First-principles data

PBEsol+D3(BJ) predicts that AuAlS₂ (gold aluminum sulfide) (P6₃/mmc) has an incompressibility of 93 GPa.
SevenNet-0 (machine-learned potential) gives Nb₂In intermetallic (I4/mmm) a G_VRH of 27.15 GPa, a Hill-averaged Young's modulus of 75.88 GPa, a C11 of 135.6 GPa, a C12 of 114.2 GPa, a C13 of 111.6 GPa and a C33 of 166.3 GPa.
r2SCAN+SOC gives CuPdAs (copper palladium arsenide) (P4/nmm) a cell volume per atom of 14.9 Å³/atom.
LDA gives GeO₂ (germania) (I4/m) (remark: doubtful: it includes the strain energy of another functional's geometry) an E_f of -2.01 eV/atom. In experiments on GeO2 (amorphous), the formation enthalpy is -539.39 kJ/mol (298 K).
r²SCAN gives NiBi₂ intermetallic (C2/m) a minimum first-shell coordination distance d_min of Bi of 2.717 Å and a longest center-to-vertex distance in the Bi coordination polyhedron of 2.931 Å.
optB86b-vdW predicts that HfTi₂B₆ (hafnium titanium boride) (P6/mmm) has a density of states N(E) averaged over approximately EF ± 0.2 eV of 0.139 states/eV per atom.
r2SCAN+rVV10 gives AuSbO₄ (C2/c) (remark: doubtful) an electron effective mass m* of 2.77 m0.
HSE06 gives half-Heusler SnPdHf (under biaxial strain of +2.4% in the (111) plane) a calculated bandgap energy of 0.33 eV.
DD-r2SCANH predicts that HfGeO₄ (hafnium germanate) (Cmmm) (10 GPa) has a calculated bandgap energy of 4.45 eV.
BLYP gives WVSi₂C₄ (P3m1) an E_f of -0.04 eV/atom.
HSE06 predicts that ScGaAl intermetallic (Pmma) has a minimum optical phonon frequency ω_min at the Γ point (imaginary modes negative) of 73.01 1/cm.
DSH predicts that LaSrPTe (R3m) has a calculated bandgap energy of 1.60 eV.
DD-r2SCANH gives BiVO₄ (BVO) (C2) a calculated direct band gap of 5.365 eV and a median photon energy hν for optical transitions of 8.933 eV.
HSE06+D3(BJ) gives H₄SnAs₂F₂ (C2/m) a cell volume per atom of 15.1 Å³/atom.
PET-OMAD-S (machine-learned potential) gives MgZn₄S₅ (magnesium zinc sulfide) (R3m) an E_f of -0.94 eV/atom.
HSE06 predicts that Ru₃Ga intermetallic (Fm3̄m) has a minimum optical phonon frequency ω_min at the Γ point (imaginary modes negative) of 138.5 1/cm.